First-principles data

C2H8Cl2MnN4O2 (space group Iba2) was studied in r2SCAN+rVV10 and HSE06, where its static permittivity equals 6.